Calculated properties

amorphous HfO$_2$ surface with an OH density of 6.7 nm⁻², reaction O-H* + HfCl4 → O-HfCl3* + HCl at a full inhibitor layer of 1,2-ethanedithiol (bound by ethanedithiol + OH* → C2H5S2* + H2O; 3.3 per nm²), 1.19 nm² cell / r2SCAN+rVV10 (remark: not checked against measurements; an unconfirmed saddle; one patch of a glass that a learned potential made) / transition-state energy referenced to the reactants at infinite separation: 0.07 eV / energy barrier with respect to the adsorbed state: 1.21 eV / E$_{TS}$(inhibited) − E$_{TS}$(uninhibited), each at its best site: 1.71 eV
clean Cu(110), reaction Ru(tmm)(CO)3 → Ru(tmm)(CO)2* + CO* (Ru(tmm)(CO)3 = tricarbonyl(trimethylenemethane)ruthenium), 1.08 nm² cell / r2SCAN+rVV10 (remark: this method missed its lab check on barriers; a higher saddle may lie on the way) / transition-state energy referenced to the reactants at infinite separation: -2.05 eV
clean W(110), reaction WF6 → WF5* + F*, 1.13 nm² cell / RPBE//r2SCAN+rVV10 (remark: r2SCAN+rVV10 missed its lab check on barriers) / transition-state energy referenced to the reactants at infinite separation: -0.24 eV
TiN (100), bare, reaction RuCpEt(CO)2 → Ru(C5H5)(CO)2* + Et* (RuCpEt(CO)2 = dicarbonyl(cyclopentadienyl)(ethyl)ruthenium) at a full inhibitor layer of butanethiol (bound by BuSH → C4H9S* + ½ H2; 5.6 per nm²), 1.78 nm² cell / rev-vdW-DF2//r2SCAN+rVV10 (remark: not checked against measurements; from a constrained structure, not a true saddle; the reference layer relaxed to a lower form) / transition-state energy referenced to the reactants at infinite separation: 5.46 eV / E$_{TS}$(inhibited) − E$_{TS}$(uninhibited), each at its best site: 5.52 eV
amorphous SiO$_2$ surface with an OH density of 4.1 nm⁻², reaction O-H* + SiH2I2 → O-SiHI2* + H2 at a full inhibitor layer of (dimethylamino)trimethylsilane (bound by SiMe3(NMe2) + H* → SiC3H9* + C2H7N; 2.8 per nm²), less one molecule per cell,, 1.45 nm² cell / optB88-vdW//r2SCAN+rVV10 (remark: not checked against measurements; a higher saddle may lie on the way; an unconfirmed saddle; one patch of a glass that a learned potential made; the slab has a lower form) / transition-state energy referenced to the reactants at infinite separation: 1.24 eV / energy barrier with respect to the adsorbed state: 1.91 eV / E$_{TS}$(inhibited) − E$_{TS}$(uninhibited), each at its best site: 0.70 eV
Mo(110)-(2×1)-O (0.5 ML, threefold hollow sites), reaction [C4H9S]* + MoCl5 → Cl* + [C4H9S]MoCl4* at a full inhibitor layer of butanethiol (bound by BuSH → C4H9S* + ½ H2; 5.0 per nm²), less one molecule per cell,, 1.82 nm² cell / r2SCAN+rVV10 (remark: not checked against measurements; the reference layer relaxed to a lower form; the top may be a constrained point on the way into the layer) / transition-state energy referenced to the reactants at infinite separation: -1.43 eV
clean Ru(0001), reaction Ru(acac)3 → C15H20O6Ru* + H* (by C-H scission; Ru(acac)3 = tris(acetylacetonato)ruthenium) at a full inhibitor layer of (dimethylamino)trimethylsilane (bound by SiMe3(NMe2) → SiC5H14N* + ½ H2; 1.9 per nm²), 1.57 nm² cell / r2SCAN+rVV10 (remark: not checked against measurements; an unconfirmed saddle; the inhibitors move aside, over an unknown barrier) / transition-state energy referenced to the reactants at infinite separation: 0.04 eV / energy barrier with respect to the adsorbed state: 0.95 eV / E$_{TS}$(inhibited) − E$_{TS}$(uninhibited), each at its best site: 3.67 eV
H-covered Si$_{0.5}$Ge$_{0.5}$(100)-(2×1) in which both atoms of every dimer carry one H each, reaction Ge-H* + MoCl5 → Ge-Cl* + MoHCl4, 1.22 nm² cell / HSE06-D3(BJ)//r2SCAN+rVV10 with a ωB97M-V cluster correction (remark: r2SCAN+rVV10 missed its lab check on barriers; one random arrangement of the alloy) / transition-state energy referenced to the reactants at infinite separation: -0.31 eV
hydroxylated rutile SnO2(110), with 4.7 terminal OH and 4.7 bridging OH per nm², reaction O-H* + MoCl5 → O-MoCl4* + HCl at a full inhibitor layer of (dimethylamino)trimethylsilane (bound by SiMe3(NMe2) + H* → SiC3H9* + C2H7N; 2.3 per nm²), less one molecule per cell,, 1.29 nm² cell / optB88-vdW//r2SCAN+rVV10 (remark: not checked against measurements; sensitive to the slab's thickness) / transition-state energy referenced to the reactants at infinite separation: -0.59 eV / energy barrier with respect to the adsorbed state: 0.86 eV / E$_{TS}$(inhibited) − E$_{TS}$(uninhibited), each at its best site: 0.56 eV / ΔE$_r$ for forming the adsorbed products from the non-interacting reactants: -1.43 eV / energy of the separated products relative to the separated reactants: -1.16 eV
amorphous InGaZnO4 with 6.9 OH per nm², reaction Mo(PhEt)2 → Mo(PhEt)* + PhEt (Mo(PhEt)2 = bis(ethylbenzene)molybdenum), 1.16 nm² cell / optB88-vdW//r2SCAN+rVV10 (remark: r2SCAN+rVV10 missed its lab check on barriers; a lower path may exist; crowded by its periodic images; one patch of a glass that a learned potential made; the slab has a lower form) / transition-state energy referenced to the reactants at infinite separation: -0.19 eV
clean Rh(111), reaction RuO4 → RuO3* + O*, 0.99 nm² cell / rev-vdW-DF2//r2SCAN+rVV10 (remark: r2SCAN+rVV10 missed its lab check on barriers; a higher saddle may lie on the way; a lower path may exist; its electronic state is in doubt; r2SCAN+rVV10's magnetism here may be an artefact) / transition-state energy referenced to the reactants at infinite separation: -2.75 eV
bare a-Al$_2$O$_3$, reaction HfCl4 → HfCl3* + Cl* at a full inhibitor layer of aniline (bound by aniline → C6H6N* + H*; 2.7 per nm²), 1.11 nm² cell / r2SCAN+rVV10 (remark: not checked against measurements; one patch of a glass that a learned potential made) / transition-state energy referenced to the reactants at infinite separation: 0.62 eV / energy barrier with respect to the adsorbed state: 1.86 eV / E$_{TS}$(inhibited) − E$_{TS}$(uninhibited), each at its best site: 3.23 eV
wurtzite CoO(0001) with 5.7 bridging OH per nm² (a model of cobalt's native oxide), reaction O-H* + HfCp(NMe2)3 → O-Hf(NMe2)3* + CpH (HfCp(NMe2)3 = (cyclopentadienyl)tris(dimethylamido)hafnium), 1.40 nm² cell / optB88-vdW//r2SCAN+rVV10 (remark: r2SCAN+rVV10 missed its lab check on barriers; a higher saddle may lie on the way; a lower path may exist; this method nearly closes the oxide's gap) / transition-state energy referenced to the reactants at infinite separation: -0.86 eV
clean Co(0001), reaction CoCp(CO)2 → Co(C5H5)(CO)* + CO* (CoCp(CO)2 = dicarbonyl(cyclopentadienyl)cobalt) at a full inhibitor layer of aniline (bound by aniline → C6H6N* + ½ H2; 2.0 per nm²), 1.47 nm² cell / optB88-vdW//r2SCAN+rVV10 (remark: not checked against measurements; the inhibitors move aside, over an unknown barrier; the top may be a constrained point on the way into the layer) / transition-state energy referenced to the reactants at infinite separation: -0.42 eV / E$_{TS}$(inhibited) − E$_{TS}$(uninhibited), each at its best site: 1.92 eV